{"formula": "c-silicon", "case": "O–H defect pair (Oᵢ–Hᵢ), charge -1, Cs symmetry, local vibrational mode: the highest of 5, mainly a stretch of Si-H", "xc": "DFT (r2SCAN)", "mode kinetic energy fraction on the defect H": 0.98, "kinetic energy fraction of the mode localized on a Si neighbor at 1.63 Å from the defect H": 0.02, "angular deviation from ⟨111⟩ of the motion of the hydrogen atom in the defect [degrees]": 0}
{"formula": "4H-silicon carbide", "case": "H–vacancy defect pair (Hᵢ–V_C), 4H polytype, charge -1, C1 symmetry, local vibrational mode: the highest of 2, an asymmetric Si-H-Si stretch", "xc": "DFT (r2SCAN)", "mode kinetic energy fraction on the defect H": 0.97, "angle of the mode eigenvector to the crystallographic c axis at the defect's hydrogen atom [degrees]": 42}
{"formula": "monoclinic hafnium oxide", "sg": "P2₁/c", "case": "H–C defect pair (Hᵢ–C_O), charge +1, at a 3-fold site of O, C1 symmetry, local vibrational mode: the 3rd highest of 3, an asymmetric O-C-Hf stretch", "xc": "DFT (r2SCAN)", "remark": "may lie within the host's longitudinal optical band", "mode kinetic energy fraction on the defect C": 0.68, "normalized kinetic energy distribution (KED) weight in the mode for a neighboring O atom 1.53 Å away from the defect's C": 0.22}
{"formula": "α-quartz SiO2", "sg": "P3221", "case": "B on Si's site next to a vacancy of O, charge 0, C1 symmetry, local vibrational mode: the 3rd highest of 4, in a phonon gap", "xc": "DFT (r2SCAN)", "mode kinetic energy fraction on O at 1.37 Å from the defect B atom (higher value of 2 such neighbors)": 0.26, "modal KE fraction (nearby Si, higher value of 2)": 0.23, "mode kinetic energy fraction on the defect B": 0.17, "normalized kinetic energy distribution (KED) weight in the mode for a neighboring O atom 1.36 Å away from the defect's B": 0.10, "squared amplitude of the normalized mass-weighted eigenvector on a nearby Si atom (smaller value of 2 such atoms)": 0.10, "fractional contribution to the mode's kinetic energy from the smaller contributor of 2 oxygen atoms 1.37 Å from the defect's boron": 0.06}